First-principles data

At the r2SCAN+rVV10 level, C20H18F4N2NiO6 (space group P-1) (remark: without LO-TO splitting) shows a highest phonon wavenumber at q = 0 (without LO–TO splitting) of 3237 1/cm.

At the HSE06 + spin-orbit coupling level, free holes in ordered YAgTe1.5Se0.5 (space group Cm) shows a thermoelectric power at 600 K and a carrier density of 1e+18 cm⁻³ of 460 μV/K, a thermoelectric power at 600 K and a carrier density of 1e+19 cm⁻³ of 268 μV/K and a thermoelectric power at 600 K and a carrier density of 1e+20 cm⁻³ of 114 μV/K.

At the DFT-r2SCAN level, La2Cr3O12 (space group Fddd) shows a vibrational Helmholtz free energy at 50 K of 73 meV atom⁻¹, a vibrational Helmholtz free energy at 100 K of 70 meV atom⁻¹, a vibrational Helmholtz free energy at 200 K of 57 meV atom⁻¹, a vibrational Helmholtz free energy at 298 K of 37 meV atom⁻¹, a vibrational Helmholtz free energy at 600 K of -59 meV atom⁻¹ and a vibrational Helmholtz free energy at 1000 K of -239 meV atom⁻¹.

At the HSE06 + spin-orbit coupling level, n-type carriers in OsSc4Cl4 (space group C2/c) (remark: The electrons are so heavy that they may hop rather than move in bands, which the calculation assumes) shows a thermoelectric power at 900 K and a carrier density of 1e+18 cm⁻³ of -409 μV/K, a thermoelectric power at 900 K and a carrier density of 1e+19 cm⁻³ of -619 μV/K, a thermoelectric power at 900 K and a carrier density of 1e+20 cm⁻³ of -427 μV/K and a thermoelectric power at 900 K and a carrier density of 1e+21 cm⁻³ of -228 μV/K.

At the r2SCAN + spin-orbit coupling level, electrons in MgSe (space group R3m) shows a thermoelectric power at 300 K and a carrier density of 1e+18 cm⁻³ of -299 μV/K, a thermoelectric power at 300 K and a carrier density of 1e+19 cm⁻³ of -125 μV/K and a thermoelectric power at 300 K and a carrier density of 1e+20 cm⁻³ of -32 μV/K.

At the DFT-r2SCAN level, Ti7Ga2O6 (space group C2/m) shows a superconducting gap parameter Δ of 0.044 meV, a London penetration length of 120 nm, a ξ of 790 nm, a phonon-enhanced Sommerfeld coefficient of 16 mJ/(K² mol of formula units), a sum of the spin-up and spin-down DOS at the Fermi energy of 0.32 per eV per atom and a ħω_p of 1.9 eV.

According to r2SCAN+rVV10, SrZrSe3 (space group Pnma) (at 300 K) has a κ_lat of 1.7 W/mK, a kL (no isotope scattering) of 1.8 W/mK, a κ_lat (grain size 100 nm) of 1.4 W/mK, a lattice thermal diffusivity (D_lat) of 1.1 mm²/s, a heat capacity at constant volume (Cv) of 1.55 MJ/(m³ K) and a specific-heat-weighted anharmonic phonon linewidth in percent of frequency of 2.2.

At the HSE06 + spin-orbit coupling level, electrons in YAgS2 (space group P3m1) shows a thermoelectric power at 300 K and a carrier density of 1e+18 cm⁻³ of -624 μV/K, a thermoelectric power at 300 K and a carrier density of 1e+19 cm⁻³ of -427 μV/K, a thermoelectric power at 300 K and a carrier density of 1e+20 cm⁻³ of -235 μV/K and a thermoelectric power at 300 K and a carrier density of 1e+21 cm⁻³ of -87 μV/K.

At the DFT-HSE06 level, double perovskite ReFeCa2O6 shows a high-frequency dielectric constant of 6.88, a real part of the refractive index of 2.62, a Δn of 0.420, a reflectance in the transparent region below the gap of 0.201 and an electronic contribution to the polarizability of 18.4 Å³ per formula unit.

According to DFT-r2SCAN, La4Ge3S12 (space group R3c) has a vibrational Helmholtz free energy at 50 K of 37 meV atom⁻¹, a vibrational Helmholtz free energy at 100 K of 33 meV atom⁻¹, a vibrational Helmholtz free energy at 200 K of 15 meV atom⁻¹, a vibrational Helmholtz free energy at 298 K of -14 meV atom⁻¹, a vibrational Helmholtz free energy at 600 K of -142 meV atom⁻¹ and a vibrational Helmholtz free energy at 1000 K of -371 meV atom⁻¹.

According to r2SCAN+rVV10, Ga4GeSb2Se (space group I-42m) has a percentage change in lattice constant a for a volume change of 1% of 0.34 and a percent c-axis strain at 1% volumetric strain of 0.32.

At the r2SCAN + spin-orbit coupling level, Sb2Te3 (space group P-3m1) (remark: The undoped crystal's own electrons and holes change the coefficient by 10 μV/K or more up to 10¹⁸ per cm³ at 300 K, up to 10¹⁹ at 600 K and up to 10²⁰ at 900 K, and the second set's often at heavier doping and lower temperature too. Those values hang on the gap, and on giving electrons and holes the same relaxation time. r2SCAN usually makes a gap too narrow. HSE06 gives these bands a gap of 0.16 eV) shows an intrinsic Seebeck coefficient at 300 K of -20 μV/K, an intrinsic Seebeck coefficient at 600 K of -6 μV/K and an intrinsic Seebeck coefficient at 900 K of 1 μV/K.